DFT results

- Cu1 Ru1 Sc6 (space group #139): r²SCAN average volume per atom 20.9 A^3/atom
- Ni6Cu5Ge (space group Immm): r²SCAN ε1 at 633 nm -9.6, ε2 at 633 nm 19
- Ag3 Ba1 Sb2 (space group #164): r2SCAN+rVV10 mean imaginary part of the interband dielectric function from 800 to 2500 nm 12
- Mn4 Mo1 Sc1 (space group #216): r²SCAN Sc 3d orbital occupancy per atom 1.9, occupied Sc 3d band centre relative to EF -1.82 eV, Mo 4d orbital occupancy per atom 5.6, occupied Mo 4d band centre relative to EF -1.56 eV, Mn 3d orbital occupancy per atom 5.7, occupied Mn 3d band centre relative to EF -2.89 eV
- Cd1 Cs1 S3 Sb1 (space group #11): r2SCAN+rVV10 principal component of the electric field gradient at the cesium site -6.41 ×10²¹ V/m², asymmetry parameter of the electric field gradient at Cs 0.45, magnitude of e²qQ/h at the Cs site 0.532 MHz, highest zero-field quadrupole resonance frequency of the Cs nuclei 0.112 MHz, principal component of the electric field gradient at the cadmium site 4.58 ×10²¹ V/m², asymmetry parameter of the electric field gradient at Cd 0.17
- LaAgInGa2 (space group I-4m2): r²SCAN average QTAIM charge of La 1.47 e, average QTAIM charge of Ag -0.54 e, average QTAIM charge of In -0.02 e, average QTAIM charge of Ga -0.45 e
- K2ThBr8 (space group C2/m): r2SCAN+SOC r2SCAN-calculated gap including spin-orbit effects 2.30 eV
- MgMnSn (space group P4/nmm): r²SCAN E_form -0.17 eV per atom